First-principles data

MgY5Mn3Ni3 (Imm2, No. 44) / optPBE-vdW / magnetic moment: 0.8 μB/atom